Simulation summary

Within r²SCAN, hexagonal Mn5Si3(10-12) surface is found to have a work function of 4.38 eV.